DFT results

WGe2 [Pnma], (210) surface by RPBE => E_vac − E_F 4.40 eV
Bi2BrO4Pr [P4/mmm] by DFT-HSE06 => ΔE_f -1.93 eV atom⁻¹
Fe-Pd compound Fe3Pd8 [I4/mmm], (1011)-oriented surface, slab: large by learned potential, on a structure that it relaxed and DFT didn't => ML-potential ΔE_ads(CO) on the ML-relaxed, not DFT-relaxed, structure -1.55 eV
Ba8H2OSb4(001) [I4/mmm] by r2SCAN+rVV10 => E_surf 0.42 J m⁻²